DFT results

c-ZnS:In (F-43m) with In_Zn on 6.25% of Zn sites, 1.6×10²¹ cm⁻³, periodically doped with neutral impurities, r2SCAN cell parameters from before doping, excluding SOC / LAK on r2SCAN geometries (remark: not checked against measurements) / theoretical band center of the majority-spin In s states within the gap relative to E_VBM: 2.68 eV / theoretical onset of the majority-spin In s-derived gap state above the VBM: 2.47 eV / theoretical maximum energy of the majority-spin In s-derived gap states above the VBM: 2.72 eV / electron filling of the spin-majority In s-derived gap level: 100 % / In projection of the majority-spin In s-like in-gap band: 43 %